Crystal	Space group	Case	Theory	Remark	Result
Ga4V2Hf(101) surface	I4/mmm	t_film = 4.0 Å	HSEsol	-	WF 4.70 eV
Sr2RhGa6	P-3m1	(10-10) surface, 20.8 Å film	WC	-	WF 2.22 eV
NiIrSr2O6	I4/m	K(Sr) defect, on 1 of 8 sublattice sites	r2SCAN	doubtful	total magnetic moment per cell 19 μ_B
In3GaAlSb5	Imm2	neutral Ga-on-Sb antisite (site 3 of 5), 30-atom cell, from the pure elements	r2SCAN+D3(BJ)	-	formation enthalpy 1.53 eV
Ni2Nb3	I4/mmm	Ni(Nb)^{×} defect (14-fold site), cell size N_atoms = 25	HSE06	-	DOS within ~0.4 eV of EF 0.712 states/eV per atom
Fr3OI	P63/mmc	(10-10) surface, 14.1 Å film	r2SCAN	-	γ_surf 0.09 J/m²
Nb2CN	P63/mmc	P substituting for C, 1 in 8	r2SCAN	-	DOS within ~0.4 eV of EF 0.400 states/eV per atom
Y2OS2	P21/c	I substituting for S (5-fold site), 1 in 16	optPBE-vdW	-	total magnetic moment per cell 0.981 μ_B; maximum spin magnetic moment on a single atom 0.091 μ_B
Ir2Mo5VZr4	Amm2	-	PET-OMAD-S (machine-learned potential)	-	average volume per atom 17.1 Å³ per atom
Cs4KCuO2S	P4/mmm	-	r2SCAN	-	average volume per atom 33.8 Å³ per atom
Rh3Ir5	Cmmm	Vac(Rh)^{×} defect (next to 8 Ir and 4 Rh), 32-site supercell, μ_Ir at the Ir-rich limit	r2SCAN+SOC	doubtful: it includes the strain energy of another functional's geometry	formation enthalpy 1.68 eV
SnCuRhTi	F-43m	-	optB86b-vdW	doubtful: it includes the strain energy of another functional's geometry	formation energy -0.46 eV/atom
PtZrSe2Te2	Cm	two-dimensional crystal, 1 layer thick	HSE06+D3(BJ)	-	computed bandgap 0.79 eV
PdCo	P-6m2	-	PBEsol	-	average volume per atom 12.7 Å³ per atom
Bi2Ti6N	-	(0001)-oriented slab, ca. 14 Å thick, in the ordered crystal's own setting	PBEsol	-	DOS within ~0.2 eV of EF 1.235 states/eV per atom
MgF2	-	(110) film, about 10 Å thick, with Br for the outermost F	HSE06	-	E_vac − E_VBM 5.64 eV
PtCuSrGe2(100) surface	I-4m2	t_film = 8.6 Å	r2SCAN+SOC	-	DOS within ~0.2 eV of EF 0.412 states/eV per atom
Au2SrBaP2	I-4m2	-	r2SCAN	-	DOS within ~0.4 eV of EF 0.211 states/eV per atom
TlNa2PS4	I-42m	-	PBEsol	-	computed bandgap 2.54 eV
Cr2MoW3(101) surface	P4/mmm	t_film = 11.6 Å	MACE-MPA-0 (machine-learned potential)	-	γ_surf 3.46 J/m²
wolframite-type magnesium tungstate	-	Bi(Mg) defect, on 1 of 4 sublattice sites	r2SCAN+rVV10	-	substitution energy E_sub 5.99 eV
RbCl3	R-3m	F(Cl) defect (2-fold site), doped with 8.33% fluorine	r2SCAN	-	lattice constant a 5.409 Å; lattice constant c 20.45 Å; average of the 2 shortest interatomic distances from the doping site 2.032 Å; volume change per atom -1.816 %
rhombohedral neodymium oxyfluoride(0001) surface	-	t_film = 13.0 Å	HISS	-	maximum spin magnetic moment on a single atom 2.899 μ_B
NbTiHf2N4	I-4m2	-	MACE-MPA-0 (machine-learned potential)	-	second-order elastic constant C44 83.49 GPa; Hill-averaged Poisson ratio 0.319; longitudinal acoustic velocity (polycrystalline average) 6.433 km/s; polycrystalline shear wave velocity 3.316 km/s; elastic Debye temperature θD 496.3 K